Computed values

Cu3Si4CO12F2 (space group P-1) | HSE06+D3 | Heyd–Scuseria–Ernzerhof (HSE06) bulk modulus B 49 GPa | elastic shear modulus μ at the HSE06 level 22 GPa | modulus of elasticity (HSE06) 58 GPa
AlFe$_3$O$_6$ (space group R3, No. 146) | DFT-HSE06 | calculated E$_g$ (direct) 3.47 eV
Be$_4$VTi (space group F$\bar{4}$3m, No. 216) | DFT-r2SCAN | G-modulus 129 GPa | elastic modulus (E) 294 GPa
Fe$_5$MnGe$_2$ (space group I4/mmm, No. 139) | DFT-r2SCAN | calculated density 8.14 g/cm^3 | cohesive energy of the solid 4.37 eV per atom | electronic DOS g(E$_F$) 0.517 per eV per atom